Calculated properties

amorphous SiO2 with 4.1 OH per nm², band of the O-H stretch of hydrogen-bonded OH bonded to Si (the 2nd highest in wavenumber of 3 such; one mode per cell) at the reacting site after the step O-H* + SiMe3(OMe) → O-SiMe2(OMe)* + CH4, 1.5 nm² cell by rev-vdW-DF2 (remark: such values missed their lab check in r2SCAN+rVV10; one small patch, and a learned potential made the glass; the product may have lower forms) => ν̃_harm 3216 cm^-1
HfZrO₄ in Pc, oxygen–zirconium divacancy, at an O site coordinated by 1 Hf and 2 Zr (mean distance 2.11 Å), magnetic moment 1 μB in charge state +1 and 0 μB in charge state 0, metastable configuration in charge state +1 by DD-r²SCAN (remark: such values missed their lab check) => E(q = +1, R_eq of q = 0) − E(q = +1, R_eq of q = +1) 1.24 eV, Huang–Rhys S of the final charge state +1 after a vertical transition at the geometry of charge state 0 37, energy of the effective phonon mode at charge +1, 1D configuration coordinate for the +1/0 transition 29 meV, E(q = 0, R_eq of q = +1) − E(q = 0, R_eq of q = 0) 1.46 eV, Huang–Rhys S of the final charge state 0 after a vertical transition at the geometry of charge state +1 39, energy of the effective phonon mode at charge 0, 1D configuration coordinate for the +1/0 transition 33 meV
Si-O bond cleavage in Si(OH)₃-OH by H₃PO₄ in aqueous solution, with 6 extra explicit water molecules and 1 M etchant, via an associative route by ωB97M-V/SMD//B3LYP-D4 (remark: this method missed its lab check) => relative Gibbs energy of the pre-reactive complex (25 °C, separated reactants as zero) 26.1 kJ/mol, Gibbs free energy of the first transition state (Si-O bond formation) relative to the separated reactants at 25 °C 63.5 kJ/mol, Gibbs free energy of the first intermediate (adduct) relative to the separated reactants at 25 °C 56.9 kJ/mol, free energy of the hydrogen-transfer transition state TS2 with respect to the isolated reactants at 25 °C 66.2 kJ/mol, ΔG(IM2) relative to isolated reactants (adduct, T = 25 °C) 52.8 kJ/mol, G_rel of the 3rd TS (Si-O bond-breaking step, T = 25 °C, zero at isolated reactants) 63.8 kJ/mol
rutile SnO2 in P42/mnm, Ga on Sn's site next to In on Sn's site, in its lowest form at each charge by DFT-r2SCAN (remark: the pair may not be bound; not checked against measurements) => defect relaxation volume in charge state -2 at E_F = E_VBM 1.0 Å³, trace of the relaxation volume tensor for q = -2, E_F at the CBM -16.1 Å³, strain derivative of the defect formation energy, dE_f/dε, for biaxial tension in the (001) plane, q = -2, E_F at the VBM -34 meV/%, dE^f/dε under [100] uniaxial tension, charge state -2, E_F = E_V -7 meV/%
antipolar o-Hf₀.₅Zr₀.₅O₂ (Pbca), Hf₁₆Zr₁₆O₆₄ SQS supercell, one configuration, matched to the polar phase's (101) plane at -2% biaxial strain, own lowest-energy orientation by DFT (LDA) (remark: not checked against measurements) => pseudocubic lattice parameter, shortest axis 4.897 Å, intermediate pseudo-cubic cell parameter 5.000 Å, largest pseudocubic lattice parameter 5.187 Å
the gas-phase dissociative electron attachment e⁻ + SeCl(NiPr2) → SeCl⁻ + NiPr2 by ωB97M-V//ωB97X-D3(BJ) (remark: not checked against measurements) => 0 K thermochemical limit for the reaction -0.10 eV
Hf₀.₅Zr₀.₅O₂, tetragonal, S.G. P42/nmc, cation sites 12.5% Sc and 6.25% Mo, zero pressure, one Hf₁₃Zr₁₃Sc₄Mo₂O₆₄ SQS by r²SCAN+rVV10 (remark: not checked against measurements) => mean electronic dielectric constant 5.03
amorphous Ga-Zn mixed oxide with a molar Ga-to-Zn ratio of 5:1, O atom (neighbours Ga at 1.83 Å (which has 5 O), Ga at 1.90 Å (4 O), Zn at 1.99 Å (4 O); 1.79 Å from the defect) at an O vacancy with one H 3.9 Å away (charge -1; as H on metal; the missing O was bonded to 2 Ga and 2 Zn; the metals nearest to the vacant site are Ga at 1.4 Å, Ga at 1.7 Å, Ga at 2.1 Å, Ga at 3.0 Å and Ga at 3.6 Å) by r²SCAN ΔSCF (remark: not checked against measurements; a learned potential made the glass; metals trap two of the electrons; without the cell's charged background, about 0.2 eV higher per unit of positive charge) => O 1s XPS binding energy shift vs. the mean over O atoms in the defect-free film -1.13 eV
cubic Sc₂O₃, complex of the O vacancy and interstitial H, C1-symmetric defect with net charge -1 by RPBE at r²SCAN's lattice => average distance between the defect H and its 2 neighbouring Sc atoms in a supercell of 80 lattice sites sampled at a single k-point 1.973 Å
gas-phase oxidative addition TaHCp2 + PH3 → TaH2(PH2)Cp2 by PBE0-D3(BJ) on a saddle from the learned potential OrbMol-v2 (remark: not checked against measurements; DFT didn't confirm this saddle; strong spin-orbit coupling is left out) => transition-state electronic energy relative to the separated reactants, triplet path 144.4 kJ/mol
V_O–H complex near the m-HfO₂(001)/a-SiO₂ interface, m-HfO₂ side of interface 1, defect-interface separation 0.7 Å by HISS (remark: one site in one model; the defect moves or rebonds away from this site; its rebonding leaves an atom further out short of a bond; includes a wider rearrangement of the stack; not checked against measurements) => binding energy with respect to atomic H (positive = exothermic binding), q = 0 → 0 3.34 eV, binding energy with respect to atomic H (positive = exothermic binding), q = -1 → -1 3.66 eV, binding energy (positive if bound) relative to a free H atom (Fermi level at the CBM of monoclinic HfO2) 3.04 eV
AlN, As substituting for Al, charge state -1, 1 unpaired electron, free-carrier scattering neglected, defect concentration 1 × 10²⁰ cm⁻³ by HSE06 (partly with r²SCAN force constants) + T-matrix and Boltzmann transport (remark: the same calculation in r2SCAN missed its lab check on dopants that give free carriers; the defect's scattering is probably a little low; leaves out scattering by the defect's spin or reorientation; from a small supercell, whose images affect the defect strongly) => κ_lat perpendicular to c at 300 K 103 W m⁻¹ K⁻¹, c-axis lattice thermal conductivity κ_L at 300 K 106 W m⁻¹ K⁻¹
Nb atom occupying the N lattice site of a freestanding h-BN single layer by dielectric-dependent range-separated hybrid r²SCAN => stable defect charge q (E_F = midgap) 0.00 e, upper limit of the stable charge-state range 1 e, lowest accessible stable charge state q -1 e
wurtzite AlN alloyed with Ca and Ge at 4.17% and 4.17% of the cation sites, respectively, stress-free, one Al₄₄Ca₂Ge₂N₄₈ SQS, most favourable unconstrained ferroelectric reversal path identified in a cell of 48 f.u. by DFT (LDA) (remark: not checked against measurements) => barrier height for polarization switching 88.5 meV per formula unit
an O vacancy holding one H in amorphous In-W-Zn oxide (In:W:Zn = 3:1:2) by HSE06 (relaxed in HSE06) (remark: a learned potential made the glass; not checked against measurements) => std. dev. of ΔE_r per H over sites, vacancy filled from H₂ gas, charge 0 when empty and +1 when filled, Fermi level at the conduction band minimum 0.30 eV, std. dev. of ΔE_r per H over sites, vacancy filled from H₂ gas, charge +2 when empty and +1 when filled, Fermi level at the conduction band minimum 0.54 eV
dissociative electron attachment to gas-phase NbF₄(NCO) forming NCO⁻ and NbF₄ by CCSD(T)//ωB97X-D3(BJ) (remark: not checked against measurements) => 0 K thermochemical limit for the reaction 0.30 eV
amorphous In-Zn oxide (In:Zn = 2:1), O atom (bonded to 4 In; 2.98 Å from the defect) at an O vacancy (charge +2; the missing O was bonded to 3 In and 1 Zn; nearest metals In at 2.3 Å, In at 2.3 Å, In at 2.6 Å, Zn at 2.7 Å and In at 3.3 Å) by DFT-r2SCAN (remark: such values missed their lab check; a learned potential made the glass; includes a lasting rearrangement of the glass; the sign means little, as η is near 1) => ¹⁷O C_Q -1.23 MHz, quadrupolar asymmetry parameter η_Q 0.93
short-circuited bottom SrRuO₃(001) (SrO-terminated) / tetragonal P4mm BaTiO₃(001) / top Ag(001) capacitor, TiO₂-ended film 17 cation planes thick, cubic perovskite SrRuO₃ and fcc Ag in-plane matched to the film, abrupt single-domain, polarization pointing down, plane numbering increasing along P by r²SCAN+rVV10 (remark: not checked against measurements) => layer-resolved density of states at E_F for cation layer 13 0.0012 per eV per cation, layer-resolved density of states at E_F for cation layer 14 4e-05 per eV per cation, layer-resolved density of states at E_F for cation layer 15 0.0055 per eV per cation, layer-resolved density of states at E_F for cation layer 16 0.0013 per eV per cation, layer-resolved density of states at E_F for cation layer 17 0.079 per eV per cation
reaction Ru(C6H6)(tmm)* → Ru(cyclo[CCHCHCHCHCH])(tmm)* + H* on Ru(0001) precovered with 3.1 tmm per nm², 1.59 nm² cell, tmm: trimethylenemethane by harmonic transition-state theory on RPBE//rev-vdW-DF2 (remark: the barrier may be too high, as the path starts above the reactants' lowest state; may be too fast, as any rise to the separated fragments isn't counted; the reactant is unbound in this method, so this means little) => log10(k_f/s⁻¹) at 200 °C -24.0, log10(k_f/s⁻¹) at 300 °C -17.7, log10(k_f/s⁻¹) at 400 °C -13.2
amorphous In-Zn mixed oxide with a molar In-to-Zn ratio of 1:2, O atom (bonded to 3 In and 1 Zn; 3.86 Å from the defect) at interstitial H (charge -1; as H on metal; nearest metals Zn at 1.9 Å, In at 1.9 Å, Zn at 1.9 Å, Zn at 3.2 Å and Zn at 3.2 Å) by DFT-r2SCAN (remark: such values missed their lab check; a learned potential made the glass; usually not the lowest form at this charge; includes a lasting rearrangement of the glass) => ¹⁷O C_Q 1.34 MHz, quadrupolar asymmetry parameter η_Q 0.44
near-interfacial V_O (H added) in HfO₂/Ge(001), a-HfO₂, 0.4 Å from interface 1 = upper Ge(001) surface in contact with HfO₂ by DFT-HSE06 (remark: one site in one model; a nearby site is lower; a lower state of another sort isn't counted; includes a wider rearrangement of the stack; a lower structure may be missing; a broken-symmetry spin state; not checked against measurements) => binding energy with respect to atomic H (positive = exothermic binding), q = +2 → +2 3.90 eV
pristine p(2×2)-reconstructed Ge(100) with buckled dimers, Cl atom (bonded to Ge of the surface; one of 2 alike) of the adsorbed product of the step MoO2Cl* → MoO2* + Cl* (earlier: MoO2Cl2 dissociates at its bond to Cl), surface coverage 0.78 nm⁻² by r²SCAN ΔSCF on r²SCAN+rVV10 geometries (remark: its lab check passed, but had no case like this; the product may have lower forms) => Cl 2p3/2 binding energy (referenced to the vacuum level of the adsorbate-free surface, calibrated to one measured line) 203.08 eV
pristine monoclinic HfO₂(1̄11), ligand transfer O* + GeF4 → O-GeF3* + F*, which hands F to a top Hf atom (originally bonded to 6 O), surface unit cell of 1.31 nm² by RPBE//r²SCAN+rVV10 (remark: not checked against measurements; a higher saddle may lie on the way; the saddle covers only a later part of the step) => intrinsic activation energy (relative to the adsorbed reactant) -0.35 eV, transition-state energy relative to the separated reactants -1.15 eV, largest cumulative energy rise between any state and a later one on the reaction pathway 0.02 eV
uncovered (111) face of palladium, O atom (bonded to C, and to Pd of the surface; accepting an H bond from O) of intact adsorbed hexafluoroacetylacetone (enol), surface coverage 0.95 nm⁻² by PBEsol ΔSCF on r²SCAN+rVV10 geometries (remark: its lab check passed, but had no case like this) => O 1s binding energy (referenced to the Fermi level, calibrated to one measured line) 530.41 eV
LaF3(0001), ligand transfer F* + BCl3 → Cl* + BFCl2, which hands Cl to a top La atom (originally bonded to 9 F; already with 2 Cl in place of as many F), 1.33 nm² cell by transition-state theory on rev-vdW-DF2//r²SCAN+rVV10 (remark: r2SCAN+rVV10 missed its lab check on barriers; other bonds change too; the products lie above the transition state; the saddle may be that of another motion) => log10 k_ads→TS (s⁻¹) at 150 °C, adsorbed state as reactant 9.7, log10 k_ads→TS (s⁻¹) at 250 °C, adsorbed state as reactant 10.2, log10 k_ads→TS (s⁻¹) at 350 °C, adsorbed state as reactant 10.6
the reaction Ti(C6H6)* → Ti* + C6H6* on N/Ti-terminated TiN(100) by harmonic transition-state theory on optB88-vdW//rev-vdW-DF2 (remark: the same calculation in rev-vdW-DF2 missed its lab check on barriers) => log10(k_f/s⁻¹) at 200 °C -4.9, log10(k_f/s⁻¹) at 300 °C -1.7, log10(k_f/s⁻¹) at 400 °C 0.6, log10 of the site-normalized backward rate constant in s⁻¹ at unit coverages, 300 °C 12.0
GaAs, complex of C substituting for As and S substituting for As, charge 0, Cs symmetry, local vibrational mode: the highest of 3, mainly a stretch of Ga-C by PBEsol at r²SCAN's lattice => harmonic frequency calculated in the 64-atom host supercell with one k-point 565 cm^-1
amorphous In-Ga mixed oxide with a molar In-to-Ga ratio of 3:1, O atom (bonded to 2 In and 1 Ga; 2.86 Å from the defect) at an O vacancy (charge +2; the missing O was bonded to 3 In; nearest metals In at 2.5 Å, In at 2.6 Å, In at 2.9 Å, Ga at 3.1 Å and In at 3.2 Å) by DFT-r2SCAN (remark: not checked against measurements; a learned potential made the glass; includes a lasting rearrangement of the glass; without the cell's charged background, about 0.2 eV higher per unit of positive charge; with the core hole its sign may differ) => initial-state O 1s binding energy relative to the average for oxygen in the defect-free film -0.15 eV, ΔE_B(O 1s, initial state) with respect to the same site in the defect-free cell 0.20 eV
reaction Al(CH3CH(CH2)CH3)3Cl* + NiCl* → Al(CH3CH(CH2)CH3)2Cl* + Ni(CH3CH(CH2)CH3)Cl* on Al-terminated NiAl(100) by RPBE//rev-vdW-DF2 => activation barrier from reactants adsorbed at infinite separation 0.77 eV
amorphous Ga-Zn oxide (Ga:Zn = 1:2), Zn atom (bonded to 4 O; 2.49 Å from the defect) at interstitial H (charge +1; as a hydroxyl; nearest metals Zn at 2.4 Å, Ga at 2.4 Å, Zn at 2.5 Å, Zn at 2.7 Å and Ga at 2.9 Å) by DFT-r2SCAN (remark: not checked against measurements; a learned potential made the glass; without the cell's charged background, about 0.2 eV higher per unit of positive charge; with the core hole its sign may differ) => initial-state Zn 1s binding energy relative to the average for zinc in the defect-free film 0.36 eV, ΔE_B(Zn 1s, initial state) with respect to the same site in the defect-free cell 0.30 eV
GaN, complex of Cd substituting for Ga and In substituting for Ga, charge 0, spin 1/2, about Cs symmetry, nucleus: Ga with 4 N at 1.93 to 1.95 Å, 1.95 Å from the atom with the most spin, mean of 2 alike by PBEsol on HSE06 geometries => C_Q(⁶⁹Ga) 10.1 MHz, integrated spin magnetization in the atom's Voronoi volume 0.000 electrons
clean Si(001)-2x1, one subsurface As just under the site, reaction SiH2Cl2(g) → SiHCl2* + H* (dissociative adsorption) at the two atoms of one dimer (bare Si and bare Si), surface cell area 2.36 nm² by HSE06-D3(BJ)//r²SCAN+rVV10 (remark: r2SCAN+rVV10 missed its lab check on barriers; its electronic state is in doubt) => activation barrier from the adsorbed state 0.50 eV, max(E_j − E_i) over all states i and later states j of the reaction path 0.50 eV